Computed values

Compound & Space group & System & Functional & Remark & Result \\
\hline
TiGeTe & P4/nmm & on the lattice of HfGeTe & MS-PBEl & - & near-Fermi-level density of states (DOS, window half-width ≈ 0.2 eV) 0.322 states/eV per atom \\
Be4SO3 & Amm2 & -1% biaxial strain in the (001) plane & r²SCAN+D3(BJ) & - & ΔE vs. the undeformed cell 1.950 meV/atom; mean in-plane stress (negative in compression) -3.603 GPa \\
LuRhH6 & R-3m & - & DFT-LDA & - & theoretical min. direct gap 1.594 eV \\
PbSc2HfO6 & R3 & - & DFT (PBEsol) & - & CBM effective mass 1.06 m0 \\
CoCu5 & P4/mmm & [001] axis strained by +2.25%, remaining dimensions unchanged & DFT (r2SCAN) & - & net magnetic moment μ 0.31 μB per atom \\
Sr2Ca4TeSe5 & C2 & [100]–[010] shear strain: +3.38% & GW (G0W0@r²SCAN) & - & theoretical min. direct gap 4.171 eV \\
Na2GeSeTe & P2_1/m & - & DFT (PBEsol) & - & Debye temperature from elastic wave velocities 161.7 K \\
Cu2ZnGeSeS2Te & Cm & - & GAM & - & heat of formation -0.22 eV/atom \\
AgSbS & C2/m & pressurized to 3 GPa & HISS & - & cell volume per atom 23.0 Å³/atom \\
BaAg2SiS2Te2 & C2 & +2.4% biaxial strain in (001), no Poisson relaxation & WC & - & theoretical Eg 0.76 eV \\
Ca2Fe3CoSi2P2 & C2 & - & DFT (r2SCAN) & - & theoretical Eg 0.00 eV \\
Hg4SeTe3 & P-4m2 & - & PET-MAD-S 1.6 (machine-learned potential) & - & lowest zone-centre optic mode frequency (negative when imaginary) 18.55 cm⁻¹ \\
lead hafnate (PbHfO3) & R3m & under biaxial strain of -0.75% in the (0001) plane & hybrid DFT (HSE06) & - & a 5.787 Å; lattice parameter c 7.288 Å; mass density 10.22 g/cm3; average distance from each atom to its closest neighbor 2.100 Å; minimum distance from Pb to its nearest neighbors 2.436 Å; longest Pb bond length in the first coordination shell 2.436 Å \\
ZrGaAl2 & I4/mmm & pressurized to 10 GPa & hybrid DFT (HSE06) & - & cell volume per atom 16.2 Å³/atom \\
Rb2MgI4 & I4/mmm & - & DFT (r2SCAN) & without LO-TO splitting & highest-frequency Γ mode without LO–TO splitting 172 cm⁻¹ \\
Eu2NiPdZn2Al4 & Amm2 & - & SevenNet-l3i5 (machine-learned potential) & - & Hill-averaged shear modulus GH 25.01 GPa; E_Hill 67.58 GPa; frequency of the highest optical mode at Γ in the computed cell 322.6 cm⁻¹; ΔE_mix vs. I4mm EuNiZnAl2 and I4mm EuPdZnAl2 -1.674 meV/atom; Poisson's ratio from the Hill-averaged bulk and shear moduli 0.351; longitudinal sound velocity vl (polycrystalline) 4.257 km s⁻¹ \\